Simulation summary

Calculations on the etch step (*N)3SiF + HF(g) + H2O(g) → (*N)2SiF2 + *NH + H2O(g) (HF breaking the Si-N back bond, with H2O as the proton's relay) on amorphous Si$_{3}$N$_{4}$ surface with 4.3 F/nm² and 4.3 NH/nm² (attack on the 1.77 Å bond of the Si with pre-reaction bonds to F (1.58 Å) and N (1.73, 1.77, 1.80 Å), in a cell of 1.16 nm²) with HSE06-D3(BJ)//r2SCAN+rVV10 (remark: not checked against measurements; a better way to the gas may need less; its edge-sharing tetrahedra may be unusually reactive; one patch of a glass that a learned potential made; one site of one small amorphous model; the surface is metastable, as it has a lower form) yield a desorption energy of the gaseous product of 0.37 eV.

Calculations on the reaction O-Hf(NEtMe)3* + NH3 → O-Hf(NH2)(NEtMe)2* + HNEtMe (co-reactant's ligand exchange; following O-H* + Hf(NEtMe)4 → O-Hf(NEtMe)3* + HNEtMe; the grafted Hf is bonded to one O and one OH of the surface) on α-cristobalite SiO2(101) with 4.9 single silanols per nm² (1.63 nm² cell) with ωB97M-V//r2SCAN+rVV10 (remark: not checked against measurements; includes a rearrangement after desorption; other bonds change too) yield a desorption energy of the gaseous product of -1.12 eV.

Calculations on the reaction O-H* + Hf(NEt2)4 → O-Hf(NEt2)3* + HNEt2 (first ligand exchange) on (0001)-oriented α-Al$_{2}$O$_{3}$ with a hydroxylated surface, 15.3 bridge-bonded OH per nm² (periodic surface cell, 1.37 nm²) with HSE06-D3(BJ)//r2SCAN+rVV10 (remark: not checked against measurements; includes a rearrangement after desorption; other bonds change too) yield a desorption energy of the gaseous product of -1.18 eV.

Calculations on the etch step (*Si)SiCl3 + Cl(g) → *Si• + SiCl4(g) (Cl• breaking the last Si-Si back bond; once the site has reacted with 2 Cl2) on Si$_{0.5}$Ge$_{0.5}$(100)(2×1) with one Cl per dimer atom (1.22 nm^2 surface supercell) with HSE06-D3(BJ)//r2SCAN+rVV10 (remark: not checked against measurements; includes the strain of a crowded layer; one random arrangement of the alloy; other bonds change too) yield a desorption energy of the gaseous product of 0.41 eV.

With HSE06-D3(BJ)//r2SCAN+rVV10 with a CCSD(T) cluster correction, we obtain for the etch step (*Si)3Si• + SF4(g) → (*Si)3SiF + SF3(g) (the dangling bond taking F from SF4) on H/Si(111) at a coverage of one H on every top-layer Si atom (supercell cross-section 1.15 nm²) (remark: not checked against measurements; a structure isn't fully relaxed; its electronic state is in doubt) a desorption energy of the gaseous product of 0.22 eV.